{"compound": "Ni3PtTe8", "space_group": "C2/m", "method": "r2SCAN+rVV10", "density of states at the Fermi energy [per eV per atom]": 0.52}
{"compound": "tetragonal Mo3Nb2Ta", "space_group": "P4/mmm", "method": "DFT-r2SCAN", "bare intraband plasma frequency ħω_p [eV]": 7.89, "unscreened plasma energy (minimum over polarisation directions) [eV]": 7.41, "energy of the lowest-lying plasmon [eV]": 10.94, "plasmonic FOM (−Re ε/Im ε) at 633 nm": 0.18, "solar-weighted absorptance of an optically thick sample [%]": 33, "fraction of daylight transmitted by a 10-nm-thick film [%]": 23}